{"formula": "dehydroxylated α-quartz SiO2(0001) with a siloxane-bridge termination", "case": "band of the Si-O stretch of O bonded to Hf and Si (one mode per cell) at the reacting site after the step HfCl4 → HfCl3* + Cl*, simulation cell of 1.4 nm²", "xc": "DFT-PBEsol", "remark": "such values missed their lab check in r2SCAN+rVV10; the product may have lower forms", "harmonic vibrational wavenumber ν̃ [cm⁻¹]": 990}
{"formula": "hydroxylated m-HfO2(-111) (2.3 terminal OH and 2.3 μ-OH per nm²)", "case": "band of the antisymmetric Hf-O stretch of O bonded to four Hf (mixed with the symmetric Hf-O stretch of OH bonded to two Hf; Hf-O stretch of O bonded to C and Hf; one mode per cell) at the reacting site after the step O-H* + Hf(OMe)4 → O-Hf(OMe)3* + MeOH, simulation cell of 1.3 nm²", "xc": "rev-vdW-DF2", "remark": "such values missed their lab check in r2SCAN+rVV10; the product may have lower forms; less sure, as it couples to atoms that were held", "harmonic vibrational wavenumber ν̃ [cm⁻¹]": 451}